α-Ga2O3 (space group R-3c), Zr on Ga's site, charge +1, no free-carrier scattering, 1e20 defects/cm³, averaged over directions by HSE06 (partly with r2SCAN force constants) + T-matrix and Boltzmann transport (remark: the same calculation in r2SCAN missed its lab check on dopants that give free carriers; the defect's scattering is probably a little low) -> phonon thermal conductivity at 300 K with defect-induced force-constant changes but no mass difference 13.9 W/(m·K)
clean Si(001)-2×1, band of the Ge-Si stretch of SiH bonded to two Cl and Ge (mixed with the motion of the slab's own bonds; one mode per cell) at the reacting site after the step SiH2Cl2(g) → SiHCl2* + H* (at the two atoms of one dimer (bare Si and bare Ge)), 2.4 nm² cell by PBEsol (remark: the product may have lower forms) -> mean length of the bonds involved in the stretch 2.367 Å
Li5Tl2 (space group R-3m), r2SCAN structure by PBEsol -> Fermi velocity averaged over the Fermi surface 8.34 ×10⁵ m/s
porous organosilicate glass (SiCOH) with two methyl groups to three Si (modelled as Si27C18O45H54), reaction Si-O + NH3 → Si-NH2 + H-O of one molecule with one Si-O bond, at one 1.62 Å bond picked as typical, with the attacked Si bonded to 3 O and 1 C, and the leaving O to 2 Si at an angle of 152° to the bond by rev-vdW-DF2 on r2SCAN+rVV10 geometries (remark: not checked against measurements; the glass is a bond-switching model) -> pre-reaction complex (PRC) formation energy from the free gas molecule and the empty glass host -0.36 eV
Rh3 Te2 (space group Cmcm), r2SCAN cell and atomic positions, with b > c > a by r²SCAN -> ρλ along the a axis at constant λ 10.2 ×10⁻¹⁶ Ω m², (ρ₀λ)_b, constant mean free path 23.2 ×10⁻¹⁶ Ω m², ρ₀λ product along c (constant mean free path approximation) 24.0 ×10⁻¹⁶ Ω m², ρ0λ from the directionally averaged conductivity in the constant-mean-free-path approximation 16.4 ×10⁻¹⁶ Ω m²
dissociative ionization of gaseous WHF4 into WF4 + H⁺ + 2 e⁻ by electron impact by PBE0-D3(BJ)//ωB97X-D3(BJ) (remark: not checked against measurements) -> thermochemical threshold Eth(0 K) 16.00 eV
Ir1 Y3 (space group Pnma), DFT-r2SCAN optimised structure, c0 < a0 < b0 by LAK + Boltzmann transport with a constant mean free path (remark: not checked against measurements) -> Δρ⊥/ρ0 (orbital, averaged over three axes, Bλ = 100 T·nm) 4.7 %, Δρ⊥/ρ0 (orbital, averaged over three axes, Bλ = 1000 T·nm) 97 %, orbital Δρ/ρ (B ∥ I, three-axis average, Bℓ = 100 T nm) 2.2 %, orbital Δρ/ρ (B ∥ I, three-axis average, Bℓ = 1000 T nm) 34 %
gaseous AlBr3(PMe3), name: tribromo(trimethylphosphine)aluminium by ωB97M-V//ωB97X-D3(BJ) -> Br 4p AO contribution to the ionized MO (vertical ionization) 56 %, P 3p AO contribution to the ionized MO (vertical ionization) 27 %, C 2p AO contribution to the ionized MO (vertical ionization) 6 %, P 3s AO contribution to the ionized MO (vertical ionization) 5 %, H 1s AO contribution to the ionized MO (vertical ionization) 4 %, r_rms of the orbital vacated on vertical ionisation 2.5 Å
aqueous cleavage of the Si-O bond of Si(CH3)3-OSi(OH)3 (a cluster model of a silylated oxide or low-k film) by H3PO4 with H3O⁺, explicit solvation by 3 extra waters, 1 molar etchant in preassociated form, direct channel, not via an adduct by r2SCAN-D4/SMD//B3LYP-D4 (remark: this method missed its lab check) -> free energy of the pre-reaction complex with respect to the isolated reactants at 25 °C 12.0 kJ/mol, transition-state free energy relative to infinitely separated reactants at 25 °C (new Si–O bond forms as old Si–O bond breaks, with 2 H transfers) 99.3 kJ/mol, Gibbs free energy of the product complex relative to the separated reactants at 25 °C 3.6 kJ/mol
a single Cu adatom on bare NiAl(110), unreacted with the surface by r2SCAN+rVV10 (remark: this method missed its lab check) -> adsorption energy relative to the isolated gas-phase atom (positive = exothermic) 3.46 eV
O3 Rh2 (space group Pbcn) by RPBE//rev-vdW-DF2 (remark: not checked against measurements) -> heat of formation at 298 K from solid rhodium and O2 gas at 1 bar, with harmonic phonons -0.475 eV per atom
zinc-blende SiGe (space group F-43m), Sb on Si's site next to interstitial H, an ordered alloy, net spin 0 μB at charge +2 and 1 μB at charge +1, in a metastable form at charge +1 by HISS (remark: one charge is never the lowest (negative U); the pair isn't bound at some charges) -> configuration-coordinate difference ΔQ between the q = +2 and q = +1 equilibrium geometries 1.30 amu^½ Å, max. atomic displacement, +2/+1 0.09 Å
tricarbonyl(1,3-cyclohexadiene)ruthenium adsorbed on Mo(110), with half a layer of O in threefold hollows (2×1), coverage 0.89 per nm², reacted: split into RuC8H8O2 (on Mo and O) and CO (on Mo), 3 Ru-C bonds opened by rev-vdW-DF2 (remark: not checked against measurements; other products may be lower) -> reactive chemisorption energy, gas-phase reference (negative = exothermic) -1.64 eV
decomposition of surface-bound NCCN to 2 surface-bound CN fragments on the Ru(0001) facet by harmonic transition-state theory on r2SCAN+rVV10//rev-vdW-DF2 (remark: the same calculation in rev-vdW-DF2 missed its lab check on barriers) -> decadic logarithm of the forward rate coefficient in s⁻¹ at 200 °C 9.8, decadic logarithm of the forward rate coefficient in s⁻¹ at 300 °C 10.3, decadic logarithm of the forward rate coefficient in s⁻¹ at 400 °C 10.7, log10 of the backward rate constant in site⁻¹ s⁻¹ at 300 °C and unit coverages -2.5
wurtzite GaN (space group P63mc), B_{Ga}-H_{i} complex, charge +1, Cs symmetry, local vibrational mode: the 9th highest of 13, mostly of atoms other than the defect's H and B, in a phonon gap by r²SCAN (remark: its lab check passed, but had no case like this) -> ν_harm 492 1/cm
F substituting for S beside an empty S site in the other S sublayer of an unsupported 2H-MoS2 monolayer by HSE06 (remark: such values missed their lab check) -> E(1+/0) - E_VBM 0.78 eV, E_CBM - E(1+/0) 1.44 eV, ε(+1/0) vs. vacuum -5.60 eV, E(0/1−) - E_VBM 1.85 eV, E_CBM - E(0/1−) 0.37 eV, ε(0/-1) vs. vacuum -4.53 eV
gas-phase dissociative electron attachment e⁻ + SnMe → Sn⁻ + CH3 by r2SCAN-D4//ωB97X-D3(BJ) (remark: not checked against measurements) -> thermochemical threshold Eth(0 K) 0.75 eV
Pca2_1 HfO2:(Al,Si) with 12.5% Al and 6.25% Si on the cation sublattice and 3.12% charge-compensating V_O on the O sublattice, no applied stress, random alloy modelled by one Hf26Al4Si2O62 SQS, single-domain, axis convention: 1 the longest axis, 3 parallel to P on the fluorite-referenced branch by r2SCAN+rVV10 (remark: not checked against measurements; uncertain, as one strain is very soft) -> d33 -4.3 pm/V, d31 0.1 pm/V, d32 -3.3 pm/V, d15 -4.4 pm/V, d24 16.6 pm/V
non-crystalline HfO2 with 6.7 surface OH groups per square nanometer, reaction O-H* + Hf(OtBu)4 → O-Hf(OtBu)3* + tBuOH (Hf(OtBu)4 = tetrakis(tert-butoxo)hafnium) at a full inhibitor layer of butanethiol (bound by BuSH + OH* → C4H9S* + H2O; 3.3 per nm²), in-plane cell area 1.19 nm² by HSE06-D3(BJ)//r2SCAN+rVV10 (remark: not checked against measurements; a surface atom is drawn up, over an unknown barrier; one patch of a glass that a learned potential made) -> energy change of reaction from isolated reactants to adsorbed products 0.15 eV, ΔE_rxn (separated reactants → separated products) 0.40 eV
gas-phase reaction SbBr3 + H2O → SbBr2(OH) + HBr by CCSD(T)//PBE0-D3(BJ) (remark: not checked against measurements; the saddle lies below the separated products; the barrier from the reactants' complex may be much higher) -> single-step enthalpy barrier at 298 K from separated reactants 51.0 kJ/mol
Hf(OtBu)4 adsorbed on β-Si3N4(0001) with 6.0 F and 6.0 NH per nm², 0.67 intact molecules per nm² by HSE06-D3//r2SCAN+rVV10 (remark: not checked against measurements) -> energy of adsorption, negative when adsorption is favorable -0.91 eV
c-BN, point defect Mn_{B}, lowest-energy configuration for each charge state by HSE06 (remark: the spin is unsure; not checked against measurements) -> formation energy relative to the unstrained crystal at -1.5% hydrostatic volume strain, defect charge 0 393 meV, formation energy relative to the unstrained crystal at +1.5% hydrostatic volume strain, defect charge 0 -383 meV, E_f(ε) − E_f(0) for charge state q = 0, biaxial strain ε = -2% in the (001) plane, most favorable orientation 710 meV, E_f(ε) − E_f(0) for charge state q = 0, biaxial strain ε = +2% in the (001) plane, most favorable orientation -986 meV, strain-induced shift in formation energy for the lowest-energy defect orientation, uniaxial stress along [110], -1% strain, q = 0 162 meV, strain-induced shift in formation energy for the lowest-energy defect orientation, uniaxial stress along [110], +1% strain, q = 0 -259 meV
hexagonal La2O3 (space group P-3m1), F on O's site, charge 0, spin 1/2, on the O site with 6 La at a mean 2.73 Å, about C3v symmetry, nucleus: La with 7 O at 2.31 to 2.76 Å, 3.97 Å from the atom with the most spin, mean of 3 alike by r2SCAN on HSE06 geometries (remark: this charge is never the stable one; the defect's images may have set the spin's place) -> spin-up minus spin-down electron count in the atom's Voronoi cell 0.007 electrons
ordered In0.125Al0.875N (space group Cm), point defect Bi_{In}, atomically ordered alloy by HSE06 -> free-to-bound emission linewidth at 300 K (electron capture in charge state +2) 0.64 eV
gaseous MoEtCl, name: chloro(ethyl)molybdenum by ωB97M-V without VV10//ωB97X-D3(BJ) -> molecular dipole moment 4.73 D
Al1 Ru1 (space group Pm-3m), free-standing 3.13 nm thick (100) film, 21-atomic-layer slab, Al termination on both surfaces, 300 K, current ∥ [011] by RPBE on rescaled r2SCAN geometries (remark: not checked against measurements) -> ballistic Landauer conductance per unit width at μ − EF = -0.2 eV 54.2 G₀/nm, ballistic Landauer conductance per unit width at μ − EF = -0.1 eV 50.0 G₀/nm, ballistic Landauer conductance per unit width at μ − EF = +0.1 eV 39.9 G₀/nm, ballistic Landauer conductance per unit width at μ − EF = +0.2 eV 33.7 G₀/nm
wurtzite AlN (space group P63mc), point defect N_{i}, charge +1, spin 1, about Cs symmetry, nucleus: Al with 4 N at 1.85 to 1.92 Å, 1.92 Å from the atom with the most spin by PBEsol on HSE06 geometries (remark: the isotropic part lacks core polarization) -> a_iso(²⁷Al) 22.2 MHz, axial hyperfine coupling constant b of ²⁷Al with A∥ = a + 2b 4.38 MHz
reconstructed fluorinated monoclinic ZrO2(-111) surface bearing F, after adsorption of 6.0 HF/nm², 1.33 nm² slab cell by r2SCAN+rVV10 (remark: a rebuilt layer, which a real surface needn't reach) -> mean net atomic charge (Bader) before modification, surface Zr that gains 1 added F neighbours 2.74 e, mean net atomic charge (Bader) after modification, surface Zr with 1 added F neighbors 2.81 e, avg. length of intact Zr–F/Zr–O back bonds, before modification, surface Zr binding 1 added F 2.199 Å, ⟨d⟩ after modification (intact back bonds to F and O, surface Zr with 1 added F) 2.169 Å
amorphous In-Ga-Zn-O (In:Ga:Zn = 1:1:2), Zn atom (bonded to 4 O at 1.92 to 2.01 Å), quenched structure 1, no defects by r²SCAN (remark: such values missed their lab check; a learned potential made the glass) -> ⁶⁷Zn C_Q 20.3 MHz, asymmetry ηQ of the quadrupole coupling tensor 0.80
4H-SiC (space group P63mc), point defect Ti_{i}, μ_tot(q = +1) = 3 μB, μ_tot(q = 0) = 2 μB by r²SCAN (remark: the spin is unsure; from an extrapolated curve; such barriers missed their lab check, and real ones can be far lower) -> ΔEb for electron capture, q = +1 (classical, from potential energy curves along the configuration coordinate) 0.01 eV
Ta (space group Im-3m), in shear on (110) along [1-10], other stresses relaxed by r²SCAN -> shortest Ta–Ta bond length at peak stress among bonds present in the unstrained crystal 2.86 Å, longest Ta–Ta bond length at peak stress (bonds as defined in the unstrained crystal) 3.48 Å
non-crystalline SiO2 with 4.1 surface OH groups per square nanometer, reaction benzaldehyde → C7H6O* (in which the surface's O-Si bond parts), lateral cell area 1.45 nm², under 10 Pa of gas by transition-state theory on r2SCAN+rVV10 (remark: this method missed its lab check on sticking probabilities; one patch of a glass that a learned potential made; the slab has a lower form) -> Arrhenius activation energy for reaction from the adsorbed state (250 °C) 2.03 eV, log10(ν / s⁻¹) of the reaction out of the adsorbed state at 250 °C 12.4, common logarithm of the forward reaction rate coefficient (per second, from the adsorbed state) at 250 °C -7.1, log10 of the rate constant of the reverse reaction in s⁻¹ at 250 °C -6.2, lg of the reactive collision probability at the surface at 250 °C -13.8